Calculated properties

ordered Hg0.5Zn0.5Se(110) in No. 33, outermost layer ZnSe, subsurface ZnSe, from the bulk band edges; r²SCAN+rVV10; ionization energy 5.7 eV
MgP4Si2Sr(110) in No. 82, outermost layer P, subsurface MgSi, from the bulk band edges; r²SCAN; ionization energy 5.4 eV
Cu2S2SiTe2Zn(001) in No. 5, outermost layer half a layer of Zn, subsurface Te, from the bulk band edges; HSE; ionization energy 5.5 eV
RbS2Tm(10-14) in No. 166, outermost layer S, subsurface RbTm, from the bulk band edges; HSE (remark: 4f levels left out); ionization energy 5.2 eV
Bi4GeTe7(0001) in No. 164, outermost layer Te, subsurface Bi, Te and Ge, from the bulk band edges; r²SCAN+rVV10; ionization energy 5.1 eV
cesium hexaiodostannate(IV) (Cs2SnI6) in No. 225, (111)-oriented surface, outermost layer CsI3, subsurface Sn, from the bulk band edges; HSE; ionization energy 6.2 eV; vs experiment: Cs2SnI6 (Fm-3m): ionisation energy = 5.92 eV (approximate value, X-ray photoelectron spectroscopy)
LiO6RuSr3(10-11) in No. 167, outermost layer half a layer of LiSr, subsurface O, from the bulk band edges; HSE; ionization energy 5.3 eV
Ba3GeMgN4(011) in No. 52, outermost layer Ba, subsurface MgN2, from the bulk band edges; r²SCAN; ionization energy 2.3 eV